H2 adsorbed on a full inhibitor layer of acetic acid (bound by AcOH + OH* → C2H3O2* + H2O; 5.7 per nm²) on wurtzite-type CoO(0001) surface with a bridging OH coverage of 5.7 nm⁻² (model of the native oxide of Co) (1.40 nm² cell) was studied in r2SCAN+rVV10, where its shortest H_mol···H_surf contact equals 2.44 angstrom and its net Bader charge of the adsorbed molecule equals 0.00 e.

A Mo atom (bonded to 2 O and 2 Cl, and to Ru of the surface) of intact adsorbed MoO2Cl2 on bare Ru(0001) (coverage 0.99 per nm²) was studied in r2SCAN ΔSCF on r2SCAN+rVV10 geometries (remark: its lab check passed, but had no case like this; partly dissociated, with a bond stretched by over 18%; its calibration, in a metal, may not carry over; at best metastable, as a reacted form is lower; less sure for a transition metal in a compound), where its Fermi-referenced Mo 3d5/2 XPS binding energy calibrated to a single measured peak equals 229.06 eV.

Within LAK on r2SCAN geometries, a Ga atom (neighbours O at 1.77, 1.83, 1.87 and 1.91 Å; nearest metal In at 2.65 Å; 2.71 Å from the defect) at an O vacancy (charge +2; the missing O was bonded to 2 In and 2 Ga; nearest metals Ga at 2.2 Å, In at 2.6 Å, In at 2.7 Å, Ga at 2.7 Å and Ga at 3.4 Å) in amorphous In-Ga oxide (In:Ga = 2:1) (remark: such values missed their lab check; a learned potential made the glass) is found to have a quadrupole interaction constant C_Q of the ⁷¹Ga nucleus of -26.8 MHz and an asymmetry η_Q of the quadrupole coupling tensor of 0.47.

the gas-phase dissociative electron attachment e⁻ + Al(nPr)Cl → Al(nPr) + Cl⁻ was studied in PBE0-D3(BJ)//ωB97X-D3(BJ) (remark: not checked against measurements), where its reaction threshold energy from thermochemistry at 0 K equals 0.30 eV.

An O atom (bonded to 3 In and 1 Zn at 1.99 to 2.63 Å) in a-InGaZnO (In:Ga:Zn = 10:1:1) (defect-free, quenched sample 4) was studied in r²SCAN (remark: such values missed their lab check; a learned potential made the glass), where its nuclear quadrupole coupling constant C_Q of ¹⁷O equals 3.50 MHz and its asymmetry η_Q of the quadrupole coupling tensor equals 0.66.

Within HSEsol, an Y dopant on an In site in cubic indium oxide (in its lowest form at each charge) (remark: not checked against measurements) is found to have a V_rel (q = +1, E_F = VBM) of 5.9 Å3 and a relaxation volume for q = +1, E_F at the CBM of 11.5 Å3.

one N atom replacing one O atom in a-InGaZnO₄ (at an O site originally bonded to Ga at 1.85 Å, Ga at 1.86 Å, Zn at 2.11 Å) was studied in HISS (remark: a learned potential made the glass; not checked against measurements, and a related check on crystals missed; one site in one model; includes a lasting rearrangement of the glass), where its (+/-) defect level below the bottom of the conduction band equals 1.14 eV and its (+/-) defect level above the top of the valence band equals 2.13 eV.

Within LAK on r2SCAN geometries, an O atom (bonded to 3 Ga; 2.44 Å from the defect) at an O vacancy holding two H (charge +2; as one H on metal and a hydroxyl; the missing O was bonded to 4 Ga; nearest metals Ga at 1.8 Å, Ga at 2.0 Å, Ga at 2.2 Å, Ga at 2.2 Å and Ga at 3.3 Å) in indium gallium oxide (amorphous, 1 In per 2 Ga) (remark: such values missed their lab check; a learned potential made the glass) is found to have a nuclear quadrupole coupling constant C_Q of ¹⁷O of 5.05 MHz.

Within r²SCAN, hexagonal wurtzite AlN containing yttrium on 25% of cation sites, arranged as whole columns along [0001] (stress-free, Al36Y12N48 cell) (remark: the same calculation in r2SCAN+rVV10 missed its lab check) is found to have a thickness-mode electromechanical coupling coefficient kt² of 9.4 %.

an isolated pair of neutral Li and Ne atoms (lowest electronic state found, relative to the separate atoms) was studied in scalar-relativistic r2SCAN (remark: not checked against measurements), where its interaction energy at a separation of 1.2 Å equals 3.447 eV, its interaction energy at a separation of 1.3 Å equals 2.100 eV, its interaction energy at a separation of 1.4 Å equals 1.299 eV, its interaction energy at a separation of 1.5 Å equals 0.825 eV, its interaction energy at a separation of 1.6 Å equals 0.545 eV and its interaction energy at a separation of 1.8 Å equals 0.279 eV.

The impurity-diffusion jump of one aluminum atom into a neighboring molybdenum vacancy in molybdenum in Im3̄m (2.73 Å jump with fractional vector 0.5, 0.5, 0.5) was studied in LAK + a wind-force scattering model (remark: the same calculation in r2SCAN missed its lab check; its sign is often wrong in transition metals), where its electromigration wind-force coefficient K, Z*_wind × ρ, with j parallel to the jump vector (negative = force in the direction of electron flow) equals 47 μΩ·cm.

The reaction O-H* + Si2Cl6 → O-Si(SiCl3)Cl2* + HCl (first ligand exchange; SiCl3 = trichlorosilyl) on monoclinic HfO₂(001) with a bridging hydroxyl coverage of 7.6 OH/nm² (1.06 nm² cell) was studied in transition-state theory on ωB97M-V//r2SCAN+rVV10 (remark: r2SCAN+rVV10 missed its lab check on barriers; a higher saddle may lie on the way; a lower path may exist), where its log10 of the surface reaction rate constant in s⁻¹, starting from the adsorbed state, at 100 °C equals -13.2, its log10 of the surface reaction rate constant in s⁻¹, starting from the adsorbed state, at 200 °C equals -7.6, its log10 of the surface reaction rate constant in s⁻¹, starting from the adsorbed state, at 300 °C equals -4.0 and its log10 of the surface reaction rate constant in s⁻¹, starting from the adsorbed state, at 400 °C equals -1.4.